{"compound": "amorphous Ga2O3", "system": "O vacancy (charge +1; the missing O was bonded to 3 Ga; nearest metals Ga at 1.7 Å, Ga at 2.0 Å, Ga at 2.3 Å, Ga at 3.1 Å and Ga at 3.2 Å)", "method": "HSE", "remark": "not checked against measurements; a learned potential made the glass", "energy relative to the mean of the two neighbouring charge states (positive if this form is never stable) [eV]": 1.23}
{"compound": "gallium zinc oxide (amorphous, 5 Ga per 1 Zn)", "system": "O vacancy with two H 3.8 and 4.0 Å away (charge +1; as unbonded H and H on metal; the missing O was bonded to 3 Ga; the metals nearest to the vacant site are Ga at 1.7 Å, Ga at 2.1 Å, Ga at 2.5 Å, Ga at 3.0 Å and Ga at 3.4 Å)", "method": "HSE", "remark": "not checked against measurements; a learned potential made the glass", "energy relative to the mean of the two neighbouring charge states (positive if this form is never stable) [eV]": 2.26}
{"compound": "amorphous In-Ga-Zn-O (In:Ga:Zn = 10:1:1)", "system": "O vacancy (charge +1; the missing O was bonded to 3 In and 1 Zn; nearest metals In at 2.2 Å, In at 2.2 Å, Zn at 2.7 Å, In at 2.8 Å and Zn at 3.7 Å)", "method": "HSE", "remark": "not checked against measurements; a learned potential made the glass", "energy relative to the mean of the two neighbouring charge states (positive if this form is never stable) [eV]": 1.34}
{"compound": "amorphous In-Ga-Zn-O (In:Ga:Zn = 3:2:1)", "system": "O vacancy holding one H (charge 0; as H on metal; the missing O was bonded to 2 In, 1 Ga and 1 Zn; nearest metals Zn at 1.9 Å, Ga at 2.0 Å, In at 2.5 Å, In at 3.0 Å and In at 3.6 Å)", "method": "HSE", "remark": "not checked against measurements; a learned potential made the glass; it may ionize in a larger cell", "energy relative to the mean of the two neighbouring charge states (positive if this form is never stable) [eV]": 0.74}